formula	symmetry	theory	result
CoRh2Ge4	C2/m	DFT (r2SCAN)	electrons per atom (filled shells, Ge 4p) 2.5; band centre from the Fermi level (filled shells, Ge 4p) -3.43 eV
Ag6ScF12	R-3	DFT (r2SCAN)	mean Bader charge (Ag) 1.06 e; mean Bader charge (Sc) 2.24 e; mean Bader charge (F) -0.72 e
BaPtF6	R-3	DFT (r2SCAN)	shear modulus 26.5 GPa; Young's modulus 66.5 GPa; Poisson ratio 0.25; density 6.52 g/cm³; hydrostatic bulk modulus 44.4 GPa; universal anisotropy index 0.41
Pb2ReF8	P-1	r2SCAN+rVV10	magnetic moment 0.0 μB/atom
LaAu2Sn2	P21/m	DFT (r2SCAN)	interband ε2 (0.5 eV) 78; interband ε2 (0.75 eV) 41; interband ε2 (1 eV) 30; interband ε2 (1.25 eV) 26; interband ε2 (1.5 eV) 23; interband ε2 (2 eV) 22
Eu2GaI	P21/m	r2SCAN+rVV10	volume 31 Å³/atom
Sr2CrO5	C2/m	DFT (r2SCAN)	volume 16 Å³/atom
TlYCl6	R-3	r2SCAN + spin-orbit coupling	valence spin splitting 0.00 meV; valence spin splitting coefficient α 0.00 eV Å; conduction spin splitting 0.00 meV; conduction spin splitting coefficient α 0.00 eV Å
CsAs	P-62m	r2SCAN+rVV10	hole mass (in the ab plane) 1.2 m_e; hole mass (along c) 0.65 m_e
NaPtIn5	P4/mmm	DFT (r2SCAN)	mean Bader charge (Na) 0.81 e; mean Bader charge (Pt) -1.31 e; mean Bader charge (In) 0.10 e
Ba3Ag3Au	C2/m	DFT (r2SCAN)	calculated band gap with spin-orbit coupling 0.00 eV
OsBr2F2	Cmmm	r2SCAN+rVV10 shifted to the HSE06 gap	refractive index at 589 nm (along a) 2.06; refractive index at 589 nm (along b) 2.36; refractive index at 589 nm (along c) 2.70